[revPBE+D3] LiEuPSe4 (space group Ama2): spin moment per Eu atom = 6.74 μB
[revPBE+D3] BaEu2ZnO5 (space group Pnma): spin moment per Eu atom = 6.03 μB
[BLYP] Ba2EuSbO6 (space group Fm-3m): spin moment per Eu atom = 5.96 μB
[HSE06] Eu (space group Im-3m): spin moment per Eu atom = 7.26 μB [measured: Eu (bcc, Im-3m): ordered moment = 5.9 μB (for Eu, neutron diffraction)]
[BEEF-vdW] europium monoxide (EuO) (space group Fm-3m): spin moment per Eu atom = 6.68 μB [measured: ordered moment = 6.9 μB (rock salt, for Eu)]
[r2SCAN+D4] europium hexaboride (EuB6) (space group Pm-3m): spin moment per Eu atom = 6.72 μB
[LDA] KEuGeS4 (space group P21): spin moment per Eu atom = 6.45 μB
[vdW-DF3-opt2] K2EuGeSe5 (space group P21/c): spin moment per Eu atom = 6.71 μB
[HSE06+D3] EuCd2P2 (space group P-3m1): spin moment per Eu atom = 6.89 μB
[RPBE] EuIr2Si2 (space group I4/mmm): spin moment per Eu atom = 6.64 μB
[RPBE] skutterudite EuRu4Sb12: spin moment per Eu atom = 6.83 μB
[PBE+D3] rock-salt europium sulfide (space group Fm-3m): spin moment per Eu atom = 6.69 μB
[B3LYP] EuBiW2O9 (space group Pnma): spin moment per Eu atom = 5.89 μB
[vdW-DF-cx] rock-salt europium selenide (space group Fm-3m): spin moment per Eu atom = 6.74 μB [measured: ordered moment = 6.96 μB (NaCl type, for Eu, extrapolated to 0 K)]
[BEEF-vdW] EuZn2P2 (space group P-3m1): spin moment per Eu atom = 6.80 μB
[optB86b-vdW] EuPO4 (space group P21/c): spin moment per Eu atom = 6.08 μB
[r2SCAN+rVV10] Eu3S4 (space group I-43d): spin moment per Eu atom = 6.46 μB
[PBE+D3] EuVO4 (space group I41/amd): spin moment per Eu atom = 5.99 μB
[HSE06] EuZnGeS4 (space group Fddd): spin moment per Eu atom = 6.94 μB
[r2SCAN+D3] KEuSiS4 (space group P21): spin moment per Eu atom = 6.34 μB
[B3LYP] Li2EuGeS4 (space group I-42m): spin moment per Eu atom = 6.92 μB
[rev-vdW-DF2] Eu3In2P4 (space group Pnnm): spin moment per Eu atom = 6.72 μB
[RPBE] europium oxysulfate (Eu2O2(SO4)) (space group C2/c): spin moment per Eu atom = 6.08 μB, spin moment per O atom = 0.27 μB
[revPBE+D3] EuMg2Sb2 (space group P-3m1): spin moment per Eu atom = 6.83 μB